First-principles data

## Hf6Al2N (hafnium aluminum nitride) (Fm-3m), isolated Os solute atom
r2SCAN meta-GGA results
dilute heat of solution of Os: -0.57 eV
Os dissolution enthalpy under solute-saturated conditions: 0.96 eV
ΔV per Os atom: -3.6 Å3

## Ba3ZnO4 (barium zinc oxide) (Pnma), (111) surface plane
r2SCAN meta-GGA results
remark: perhaps lowered by a distortion
γ_surf: 0.53 J/m^2

## intermetallic Fe5Ga3 (Cmmm)
r2SCAN meta-GGA results
elongation of the equilibrium crystal habit: 1.06
flatness of the Wulff polyhedron: 1.02
dominant facet family's share of the equilibrium crystal shape (ECS) area: 61 %
area-weighted mean surface energy from the Wulff construction: 1.593 J/m^2
formation energy E_f of 5 nm NPs: 0.070 eV atom⁻¹
particle sphericity from the Wulff construction: 0.93

## In2TeS4 (I4/m)
r2SCAN+rVV10 results
calculated E_g^dir: 2.16 eV